DFT results

LiCuInAlTe4 in I-4 was studied in r2SCAN, where its harmonic average of the effective mass of holes over crystal directions equals 0.469 m₀, its maximum zone-centre vibrational frequency of the computational cell equals 356.4 1/cm and its ΔH_mix relative to Cu2InAlTe4 (I-4) and Li2InAlTe4 (I-4) equals 10.62 meV/atom.
Within r2SCAN, Sn2SSe3 in C2 is found to have a harmonic average of the effective mass of holes over crystal directions of 0.552 m₀.